At the r2SCAN level, the 119Sn Mössbauer parameters of Sn4PdIr3Sr2 (P-4m2) shows an average isomer shift relative to CaSnO3 or SnO2 of 1.64 mm/s.
At the r2SCAN+rVV10 level, the 119Sn Mössbauer spectrum of Sn2SiS4 (P21/m) shows an average isomer shift relative to CaSnO3 or SnO2 of 3.67 mm/s.
At the r2SCAN+rVV10 level, the 119Sn Mössbauer parameters of Sn3Ba2Sb6 (Pnma) shows an average isomer shift relative to CaSnO3 or SnO2 of 2.47 mm/s.
According to r2SCAN, the 119Sn Mössbauer parameters of Sn4CuIrLa2 (Amm2) has an average isomer shift relative to CaSnO3 or SnO2 of 1.79 mm/s.
According to r2SCAN, the 119Sn Mössbauer parameters of Sn6Mn6Lu (P6/mmm) has an average isomer shift relative to CaSnO3 or SnO2 of 1.89 mm/s.
According to r2SCAN, the 119Sn Mössbauer spectrum of PdPt2Sn6 (P-3m1) has an average isomer shift relative to CaSnO3 or SnO2 of 2.12 mm/s.
According to r2SCAN, the 119Sn Mössbauer parameters of Sn3AlSr (C2/m) has an average isomer shift relative to CaSnO3 or SnO2 of 2.37 mm/s.
According to r2SCAN, the 119Sn Mössbauer spectrum of Ca2Ir3PtSn4 (P-4m2) has an average isomer shift relative to CaSnO3 or SnO2 of 1.55 mm/s.
According to r2SCAN, the 119Sn Mössbauer parameters of Sn3Ni4MgY2 (P-4m2) has an average isomer shift relative to CaSnO3 or SnO2 of 1.60 mm/s.
According to r2SCAN+rVV10, the 119Sn Mössbauer parameters of Sn6As2Te3Se (C2/m) has an average isomer shift relative to CaSnO3 or SnO2 of 3.13 mm/s.
According to r2SCAN, the 119Sn Mössbauer parameters of SnPdSc (P-62m) has an average isomer shift relative to CaSnO3 or SnO2 of 1.67 mm/s.
According to r2SCAN, the 119Sn Mössbauer parameters of Sn8Au6Ba (R-3) has an average isomer shift relative to CaSnO3 or SnO2 of 2.50 mm/s.
According to r2SCAN+rVV10, the 119Sn Mössbauer parameters of Sn4OSe3 (Pmn21) has an average isomer shift relative to CaSnO3 or SnO2 of 3.08 mm/s.
According to r2SCAN, the 119Sn Mössbauer parameters of Sn3In3Mg2 (Pmmm) has an average isomer shift relative to CaSnO3 or SnO2 of 2.67 mm/s.
According to r2SCAN, the 119Sn Mössbauer parameters of Sn4Co3 (R-3m) has an average isomer shift relative to CaSnO3 or SnO2 of 1.88 mm/s.
At the r2SCAN level, the 119Sn Mössbauer spectrum of La2Ni4AgSn3 (P-4m2) shows an average isomer shift relative to CaSnO3 or SnO2 of 1.70 mm/s.